First-principles data

An O atom (bonded to 3 In and 1 Ga at 1.86 to 2.41 Å) in amorphous In-Ga-Zn oxide (In:Ga:Zn = 10:1:1) (defect-free, quenched sample 5) was studied in r²SCAN with semicore states (remark: such values missed their lab check; a learned potential made the glass), where its electric quadrupole coupling constant C_Q of the O-17 nucleus equals 3.79 MHz.
An O atom (bonded to 1 In and 2 Ga; 3.14 Å from the defect) at an O vacancy (charge +2; the missing O was bonded to 1 In, 2 Ga and 1 Zn; nearest metals In at 2.0 Å, Ga at 2.0 Å, Zn at 2.2 Å, Ga at 2.4 Å and Ga at 3.4 Å) in amorphous In-Ga-Zn oxide (In:Ga:Zn = 2:3:1) was studied in LAK on r²SCAN geometries (remark: such values missed their lab check; a learned potential made the glass; includes a lasting rearrangement of the glass), where its electric quadrupole coupling constant C_Q of the O-17 nucleus equals 5.36 MHz.
Within r2SCAN meta-GGA, an O atom (bonded to 2 Ga and 1 Zn; 3.54 Å from the defect) at interstitial H (charge -1; as H on metal; nearest metals Zn at 1.6 Å, Zn at 2.2 Å, Zn at 2.4 Å, Zn at 2.8 Å and Ga at 2.8 Å) in amorphous gallium zinc oxide with an atomic Ga:Zn ratio of 1:1 (remark: such values missed their lab check; a learned potential made the glass; usually not the lowest form at this charge; includes a lasting rearrangement of the glass) is found to have an electric quadrupole coupling constant C_Q of the O-17 nucleus of 4.14 MHz and an EFG asymmetry parameter η of 0.59.
An O atom (bonded to 1 In and 2 Ga; to 2 In and 1 Ga without the defect; 3.91 Å from the defect) at interstitial H (charge -1; as a hydroxyl; nearest metals Ga at 2.3 Å, In at 2.5 Å, In at 2.5 Å, In at 2.8 Å and Ga at 3.1 Å) in amorphous indium gallium oxide with an atomic In:Ga ratio of 1:2 was studied in r2SCAN meta-GGA (remark: such values missed their lab check; a learned potential made the glass; metals trap two of the electrons, and in HSE06 such forms are almost never as stable as charge +1; includes a lasting rearrangement of the glass), where its electric quadrupole coupling constant C_Q of the O-17 nucleus equals 3.96 MHz and its EFG asymmetry parameter η equals 0.81.